The Zr_Al-Zr_Al associate in wurtzite aluminum nitride (charge -2) was studied in r2SCAN, where its Bader charge of Al (one atom 3.3 Å from the defect's centre) equals 2.38 e, its Bader charge of Al (one atom 3.5 Å from the defect's centre) equals 2.39 e, its Bader charge of N (one atom 3.7 Å from the defect's centre) equals -2.33 e, its Bader charge of N (one atom 3.9 Å from the defect's centre) equals -2.42 e and its Bader charge of Al (mean over 2 atoms 4.1 Å from the defect's centre) equals 2.39 e.

Within LC-ωPBE-D3(BJ)/SMD//B3LYP-D4, the aqueous cleavage of the In-O bond of In(OH)2(H2O)-OIn(OH)2(H2O) (a cluster model of In2O3) by oxalic acid (3 further explicit waters, etchant at 1 mol/L, a path on which the metal first binds the new group) (remark: this method missed its lab check; includes the metal's uptake of water; the metal may hold too few waters; forms with a further bridge, which can be much lower, were left out) is found to have a Gibbs energy of the product complex relative to the separated reactants (25 °C) of -111.8 kJ/mol.

A free-standing 0.63 nm diameter [001] nanowire of Pt2Si (I4/mmm) (12 atoms per repeat, as Pt8Si4) was studied in r2SCAN, where its share of the bulk's bonds lost in the ideal cut (bonds of up to 2.97 Å) equals 42 % and its share of undercoordinated atoms in the ideal cut equals 92 %.

gaseous ScPhCl2 (name: dichloro(phenyl)scandium) was studied in ωB97X-D3(BJ), where its Sc-C distance (center to ligand) equals 2.094 Å, its Sc-Cl distance (center to ligand) equals 2.294 Å, its C-Sc-Cl angle equals 118 degrees and its Cl-Sc-Cl angle equals 124 degrees.

An O atom (bonded to 2 In and 1 Ga; 3.05 Å from the defect) at an O vacancy (charge +2; the missing O was bonded to 1 In and 2 Ga; nearest metals In at 2.3 Å, Ga at 2.3 Å, Ga at 2.4 Å, In at 2.9 Å and In at 3.4 Å) in amorphous InGaZnO_x (In/Ga/Zn molar ratio 3/2/1) was studied in r2SCAN (remark: such values missed their lab check; a learned potential made the glass; includes a lasting rearrangement of the glass), where its quadrupole coupling C_Q of ¹⁷O equals 6.34 MHz and its field-gradient asymmetry η equals 0.60.

An N atom (bonded to H and 2 C, and to Ti of the surface) of intact adsorbed HNMe2 on TiO2(001) (anatase, hydroxylated, terminal OH at 4.7 nm⁻²) (coverage 0.78 per nm²) was studied in r²SCAN+rVV10 (remark: the real surface's full reconstruction is left out; at best metastable, as a reacted form is lower), where its bond length N-H equals 1.02 Å, its bond length N-C equals 1.47 Å, its bond length N-Ti (to the surface) equals 2.26 Å and its height above the adsorbate-free surface's top heavy atom equals 0.6 Å.

Within r2SCAN, an O atom (bonded to 3 In; to 4 In without the defect; 2.52 Å from the defect) at interstitial H (charge -1; as H on metal; nearest metals Ga at 1.6 Å, In at 2.5 Å, In at 2.8 Å, In at 3.0 Å and Ga at 3.2 Å) in amorphous In-Ga oxide (In:Ga = 2:1) (remark: not checked against measurements; a learned potential made the glass; usually not the lowest form at this charge; without the cell's charged background, about 0.2 eV higher per unit of positive charge; with the core hole its sign may differ) is found to have an initial-state O 1s binding-energy shift (relative to its element's mean in the defect-free film) of -0.34 eV and an initial-state O 1s binding-energy shift (relative to the same atom without the defect) of -0.32 eV.

The band of the O-C stretch of CH3 bonded to O (the 3rd highest in wavenumber of 3 such; one mode per cell) at the reacting site before the step O-Hf(OMe)3* + H2S → O-Hf(OMe)2(SH)* + MeOH (earlier: Hf(OMe)4 monomer binds at O-H and loses OMe as MeOH) on α-cristobalite SiO2(101) with a single-silanol density of 4.9 nm⁻² (1.6 nm² cell) was studied in PBEsol (remark: not checked against measurements), where its infrared intensity (per cell, field normal to the surface) equals 7.2 km/mol.

The reaction PHC(CH3)3* → PC(CH3)3* + H* (decomposition of an adsorbed fragment; the group's H moves to a surface Ge atom that is three or more bonds from its site, and its P atom bonds to a surface Ge atom that is two bonds from its site) at the two atoms of one dimer (Ge-PHC(CH3)3 and Ge-H) on Ge(001)-(2×1), bare except at the reaction site (2.56 nm² cell) was studied in RPBE//r²SCAN+rVV10 (remark: r2SCAN+rVV10 missed its lab check on barriers), where its activation barrier equals 1.14 eV and its reverse barrier equals 0.79 eV.

Within RPBE//rev-vdW-DF2, the reaction Rh(MeCp)* + O* → Rh(cyclo[C(CH2)CHCHCHCH])* + OH* on Rh(100) (remark: a ligand is bound by another atom than usual; an adsorbate's ring lies on the surface, and has nearly left its metal; the barrier may be far too high, as the path may not begin at the reactant's lowest pose) is found to have an activation barrier from the separately adsorbed reactants of 0.96 eV.

Pt_i in zircon-type hafnium orthosilicate was studied in HSE06 (remark: a lower state may be missing; a charge may not be stable; this method missed its lab check on levels), where its zero phonon line (electron capture at charge +1) equals 4.20 eV, its relaxation energy (electron capture at charge +1) equals 1.66 eV, its mean phonon energy (electron capture at charge +1) equals 63 meV, its lower bound on the Huang Rhys factor (electron capture at charge +1) equals 26.3, its classical barrier to nonradiative capture (electron capture at charge +1) equals 0.97 eV and its emission peak if radiative (electron capture at charge +1) equals 2.54 eV.

Within LAK on r²SCAN geometries, an O atom (bonded to 3 In; 3.88 Å from the defect) at an O vacancy holding two H (charge +2; as one H on metal and a hydroxyl; the missing O was bonded to 2 In and 2 Zn; nearest metals Zn at 2.2 Å, In at 2.2 Å, Zn at 2.3 Å, In at 2.6 Å and In at 2.9 Å) in amorphous In-Zn oxide (In:Zn = 2:1) (remark: such values missed their lab check; a learned potential made the glass; includes a lasting rearrangement of the glass) is found to have a quadrupole coupling C_Q of ¹⁷O of 3.28 MHz.

Within ωB97M-V/SMD//B3LYP-D4, the reaction CH3C(O)OOH + GeF(OH)(GeH3)2 → CH3COOH + GeF(OH)(GeH3)(OGeH3) in aqueous solution (undissociated molecules at 1 mol/L in pure water, no explicit solvent) (remark: checked against only a few measurements) is found to have a Gibbs energy of reaction at 25 °C of -379.2 kJ/mol and an electronic energy of reaction of -385.7 kJ/mol.

Within transition-state theory with Eckart tunneling on PW6B95-D3(BJ)//ωB97X-D3(BJ), the gas-phase oxidative addition of H2S to Rh(Me-amd)(CO)2 to give RhH(Me-amd)(SH)(CO)2 (Me-amd: N,N'-dimethylacetamidinate) (remark: the same calculation in ωB97M-V missed its lab check on rates; may be far slower at low pressure) is found to have a log10 of the rate constant in cm³ molecule⁻¹ s⁻¹ (100 °C, high-pressure limit) of -24.2, a log10 of the rate constant in cm³ molecule⁻¹ s⁻¹ (200 °C, high-pressure limit) of -22.0, a log10 of the rate constant in cm³ molecule⁻¹ s⁻¹ (300 °C, high-pressure limit) of -20.5 and a log10 of the rate constant in cm³ molecule⁻¹ s⁻¹ (400 °C, high-pressure limit) of -19.4.

SiCl4/C6H6-covered tetragonal MoSi2(112) (Si-terminated, 1.8 C6H6/nm²) (1.65 nm² cell) was studied in rev-vdW-DF2 (remark: this method missed its lab check on clean surfaces), where its adsorption energy (negative if bound) equals -0.55 eV.

Within HSE06//r²SCAN+rVV10, the removal of one surface atom as NH3(g) on β-Si3N4(0001) (6.0 OH nm⁻², 6.0 NH nm⁻²) covered with 1.3 nm⁻² of adsorbed HCl (1.50 nm² cell) (remark: not checked against measurements; a rebuilt layer, which a real surface needn't reach; an upper bound; the starting surface has a lower form) is found to have a removal energy (at the easiest site found, with any ligands taken from the surface) of 3.41 eV.

Sr_Ga in luzonite Ga0.75Al0.25As (P-43m, no. 215) (an ordered alloy) was studied in HSE06 (remark: a lower state may be missing; not checked against measurements), where its transition level above valence band (0/-1) equals 0.45 eV and its transition level below conduction band (0/-1) equals 1.23 eV.

Within r²SCAN+rVV10, Pca2₁ Hf0.5Zr0.5O2 with 3.12% Sr on cation sites, compensated by vacancies on 1.56% of O sites ((001) film at +2% biaxial strain, one quasi-random Zr16Hf15SrO63 cell, uniform polarization reversal through the tetragonal structure) (remark: this method missed its lab check; the tetragonal structure is no minimum here, so the path may pass by others; real films switch at far lower fields) is found to have an intrinsic coercive field from the path's steepest slope (forward) of 10.3 MV/cm and an intrinsic coercive field from the path's steepest slope (backward) of 7.1 MV/cm.

Within rev-vdW-DF2, Cu(Me-amd) adsorbed on Al-terminated θ-CuAl2(001) precovered with 2.2 Me-amd per nm² (1.83 nm² cell, Me-amd: N,N'-dimethylacetamidinate) (remark: this method missed its lab check on clean surfaces; the surface itself rearranges; it may split as it lands; the layer has a lower arrangement that the search missed) is found to have an adsorption energy (negative if bound) of -4.21 eV.

An O atom (of a hydroxyl; neighbours In at 2.20 Å (which has 5 O), In at 2.24 Å (6 O), In at 2.27 Å (6 O); H at 1.017 Å; 1.02 Å from the defect) at an O vacancy holding two H (charge +2; as one H on metal and a hydroxyl; the missing O was bonded to 4 In; nearest metals In at 2.2 Å, In at 2.2 Å, In at 2.2 Å, In at 2.7 Å and In at 3.8 Å) in amorphous InGaO_x (In/Ga = 3/1) was studied in HSE06 ΔSCF on r²SCAN geometries (remark: a learned potential made the glass; without the cell's charged background, about 0.2 eV higher per unit of positive charge), where its core-level O 1s binding-energy shift (relative to its element's mean in the defect-free film) equals 1.14 eV.

Within DD-r²SCAN, the Lu_Hf-Lu_Hf associate in monoclinic hafnium dioxide (P21/c, no. 14) (net spin 1 μB at charge +1 and 0 μB at charge 0) is found to have a mass-weighted displacement ΔQ between the charge states (+1/0) of 3.63 amu^½ Å and a largest displacement of an atom between the charge states (+1/0) of 0.19 Å.

the aqueous-phase complex formation equilibrium [Fe(H2O)6]³⁺ + C7H5O2⁻ ⇄ [Fe(C7H5O2)(H2O)5]²⁺ + H2O (ligand, in any protonation state: benzoate) was studied in r²SCAN-D4/SMD//B3LYP-D4 with no outer waters (remark: the same calculation in ωB97M-V/SMD missed its lab check; the method's mean absolute error on like measurements is 10.1 log units), where its log10 of the binding constant at 25 °C equals 16.8.

Within rev-vdW-DF2, the band of the C-C stretch of CH bonded to two C and Ru (mixed with the bend of CH bonded to two C and Ru; the higher in wavenumber of 2 such; 2 modes per cell) at the reacting site after the step Si-H* + RuCp2 → Si-Ru(C5H5)* + CpH on Si(100)-(2×1), with one H on each dimer atom (1.2 nm² cell) (remark: not checked against measurements; the product may have lower forms) is found to have an infrared intensity (per cell, field normal to the surface) of 1.5 km/mol.

A primary Si recoil in disilicon dinitride oxide (Si2N2O) (sinoite structure, axes c < b < a, bonded to 3 N and 1 O, 200-atom cell at 0 K, kicked along [0.15 0.22 -1], 48° from pointing at a bonded neighbour, on a line that passes 0.8 Å from the N atom 3.1 Å ahead) was studied in r²SCAN molecular dynamics (remark: this method missed its lab check in oxides; may depend on what counts as a vacant site), where its threshold displacement energy (for a Frenkel pair, not necessarily of the struck atom) equals 59.0 eV.